- orthorhombic YCu2BiO2Se2 (space group Cmm2, No. 35), at 10 GPa: DFT (PBEsol) calculated VBM–CBM gap 1.35 eV
- trigonal TiSn2SSe5 (space group P3m1, No. 156): SCAN (remark: doubtful) electron effective mass m* 0.81 m_0
- Y2Ga4ScAlN8 (space group Amm2), -1% uniaxial strain along [001]: hybrid DFT (HSE06) calculated VBM–CBM gap 2.70 eV
- orthorhombic Pt2Ni3IrAl6 (space group Amm2, No. 38): DFT (LDA) DOS near EF (about ±0.4 eV) 0.406 states/eV per atom